DFT results

Si, defect pair of substitutional Au and substitutional Ga, charge -1, spin 1/2, about Cs symmetry, nucleus: Si with 4 Si at 2.36 Å, 3.83 Å from the atom with the most spin, mean of 2 alike | DD-PBE0 on HSE06 geometries (remark: the isotropic part lacks core polarization) | Si-29 contact hyperfine constant: -25.1 MHz | axial component b of the ²⁹Si hyperfine tensor (A∥ = a + 2b): -4.10 MHz
4H-SiC (space group P6₃mc, hexagonal), defect pair of a F dopant on a C site and a Mg dopant on a Si site, 4H polytype, charge 0, spin 1/2, on the hexagonal site of C and the quasi-cubic site of Si, about C1 symmetry, nucleus: Si with 3 C at 1.85 to 1.86 Å, with the most spin | DFT-HSE06 (remark: this charge is never the stable one; the isotropic part lacks core polarization) | Si-29 contact hyperfine constant: -315 MHz | axial component b of the ²⁹Si hyperfine tensor (A∥ = a + 2b): -61.1 MHz
zircon-type HfSiO₄, defect pair of a N dopant on an O site and a Si antisite on the Hf site, charge 0, spin 1/2, about Cs symmetry, nucleus: Si with 5 O at 1.80 to 2.00 Å, 1 N at 1.93 Å and 1 Si at 2.61 Å, part of the defect, 1.93 Å from the atom with the most spin | r2SCAN on HSE06 geometries (remark: the isotropic part lacks core polarization) | Si-29 contact hyperfine constant: 46.1 MHz | axial component b of the ²⁹Si hyperfine tensor (A∥ = a + 2b): 1.25 MHz
GaP, defect pair of a Si dopant on a Ga site and a missing P atom, charge +1, spin 1/2, about Cs symmetry, nucleus: Si with 3 P at 2.29 Å, part of the defect and with the most spin | r2SCAN on HSE06 geometries (remark: this charge is never the stable one; the isotropic part lacks core polarization) | Si-29 contact hyperfine constant: -639 MHz | axial component b of the ²⁹Si hyperfine tensor (A∥ = a + 2b): -37.6 MHz
beta-Si3N4 (space group P63/m), B on Si's site next to Ge on Si's site, charge 0, spin 1/2, about Cs symmetry, nucleus: Si with 4 N at 1.70 to 1.81 Å, 1.81 Å from the atom with the most spin | DD-PBE0 on HSE06 geometries (remark: the isotropic part lacks core polarization) | Si-29 contact hyperfine constant: 25.5 MHz | axial component b of the ²⁹Si hyperfine tensor (A∥ = a + 2b): 0.31 MHz
quartz (SiO₂) (space group P3₂21, trigonal), Re dopant on a Si site, charge +1, spin 1, about C2 symmetry, nucleus: Si with 4 O at 1.60 to 1.66 Å, 3.21 Å from the atom with the most spin, mean of 2 alike | r2SCAN on HSE06 geometries (remark: the isotropic part lacks core polarization) | Si-29 contact hyperfine constant: -11.9 MHz | axial component b of the ²⁹Si hyperfine tensor (A∥ = a + 2b): -1.26 MHz
zinc blende SiGe, defect pair of a P dopant on a Ge site and a Sb dopant on a Si site, an ordered alloy, charge +1, spin 1/2, about C3v symmetry, nucleus: Si with 4 Ge at 2.40 Å, 10.25 Å from the atom with the most spin, mean of 3 alike | DD-PBE0 on HSE06 geometries (remark: the isotropic part lacks core polarization) | Si-29 contact hyperfine constant: -7.47 MHz | axial component b of the ²⁹Si hyperfine tensor (A∥ = a + 2b): -0.70 MHz
sinoite (Si₂N₂O), Mn dopant on a Si site, charge -1, spin 2, about C1 symmetry, nucleus: Si with 1 O at 1.64 Å and 3 N at 1.67 to 1.74 Å, 3.13 Å from the atom with the most spin | r2SCAN on HSE06 geometries (remark: the isotropic part lacks core polarization) | Si-29 contact hyperfine constant: -5.54 MHz | axial component b of the ²⁹Si hyperfine tensor (A∥ = a + 2b): -0.53 MHz